Simulation summary

- InGaZnO4 (amorphous), In atom (with a share of the trapped electrons; neighbours O at 2.15, 2.16, 2.19 and 2.20 Å; nearest metal Ga at 2.92 Å; 4.7 Å from the defect) at an O vacancy holding one H (charge -1; as H on metal; the missing O was bonded to 2 Ga and 1 Zn; nearest metals Ga at 1.9 Å, Zn at 2.5 Å, Ga at 2.9 Å, Ga at 3.1 Å and In at 3.6 Å): LAK ΔSCF on r2SCAN geometries (remark: not checked against measurements; a learned potential made the glass; metals trap two of the electrons, and in HSE06 such forms are almost never as stable as charge +1; includes a lasting rearrangement of the glass; without the cell's charged background, about 0.2 eV higher per unit of positive charge) core-level In 3d binding-energy shift (relative to its element's mean in the defect-free film) -0.18 eV
- bixbyite In2O3 in Ia-3, cubic, Ca_In, charge -1, on the In site with 6 O at 2.18 Å, atom: In with 6 O at 2.14 to 2.26 Å, 3.4 Å from the defect: PBEsol ΔSCF on r2SCAN geometries (remark: such values missed their lab check, which had only other elements) core-level In 3d binding-energy shift (relative to the same site in the perfect crystal) -0.40 eV, core-level In 3d binding-energy shift (relative to the mean over In's sites in the perfect crystal) -0.39 eV